DFT results

interstitial O at the asymmetric 77° grain boundary (9 -5 -4 -3)/(-3 8 -5 -7) in hcp Ru, site ranked 98 of 116 from the most stable by a learned potential, 1.09 solute atoms per nm²
functional: r²SCAN
remark: may depend on the cell's size
shortest O–Ru interatomic distance: 1.89 Å
Bader charge q_B of the O impurity: -0.98 e
O solute Voronoi volume: 9.9 Å3